compound & symmetry & case & functional & remark & result \\
\hline
monoclinic PtNiCu$_2$ & C2/m & - & PET-OMat-S (machine-learned potential) & without LO-TO splitting & highest optical phonon frequency at Γ 252 cm⁻¹ \\
Ba2SrWO6 & R-3 & neutral W-on-Ba antisite, 30-atom cell & HSE06@PBE & - & computed largest E$_g$ near the Fermi energy 2.089 eV; computed energy separation between the highest filled and lowest empty states 1.430 eV; net spin magnetization integrated over the cell 2 μB; largest on-site spin moment 1.238 μB \\